Calculated properties

r2SCAN gives Fr₂SbF₈ (C2/m) a nearest neighbours (Sb–F) of 1.89 Å, a nearest neighbours (F–F) of 1.98 Å and a nearest neighbours (Fr–F) of 2.97 Å. r2SCAN+rVV10 gives Sr₂MgAu₃Sb₄ (P4̄m2) a unscreened plasma energy of free electrons of 4.12 eV, a least unscreened plasma energy over polarisations of 0.88 eV, a lowest plasmon of 12.18 eV, a sunlight absorbed by an opaque piece of 51 %, a daylight through a 10 nm film of 27 % and a width of hyperbolic range of 0.78 eV. r2SCAN+rVV10 gives K2Y2PaSe6 (C2/m) a mean Bader basin volume (K) of 22.2 Å³, a mean Bader basin volume (Y) of 15.3 Å³, a mean Bader basin volume (Pa) of 21.3 Å³ and a mean Bader basin volume (Se) of 40.0 Å³. r2SCAN predicts that CuAgAuZn₃ (P2₁/m) has an absorption of a small sphere in water (400 to 700 nm) of 15 μm²/μm³ and an absorption of a small sphere in water (700 to 1350 nm) of 1.9 μm²/μm³. r2SCAN predicts that La5Ga2Ge5 (C2/m) has a states at the Fermi level of 0.46 per eV per atom. r2SCAN gives Ru₂HfSi (Fm3̄m) a calculated band gap of 0.33 eV. r2SCAN gives La₂ZnAl (Fm3̄m) an interband ε2 (3 eV) of 9.9 and an interband ε2 (5 eV) of 5.0. r2SCAN gives Sr₂N₂F (C2/c) a log moment slope with log volume of 0.26 and a hydrostatic bulk modulus of 54.9 GPa. r2SCAN predicts that HfZn₁₂ (I4/mmm) has an interband ε2 (0.5 eV) of 55, an interband ε2 (0.75 eV) of 41, an interband ε2 (1 eV) of 32, an interband ε2 (1.25 eV) of 27, an interband ε2 (1.5 eV) of 28 and an interband ε2 (2 eV) of 31. r2SCAN predicts that La2Pd21Si6 (Fm-3m) has a field gradient Vzz (La) of 0.00 ×10²¹ V/m², a field gradient Vzz (Si) of 1.95 ×10²¹ V/m² and a field gradient's asymmetry (Si) of 0.00. r2SCAN predicts that Y₃Zn₂Al₄ (C2/m) has a calculated band gap of 0.00 eV. r2SCAN gives YCu (Cmcm) a permittivity at 633 nm (ε1) of -9.9 and a permittivity at 633 nm (ε2) of 13.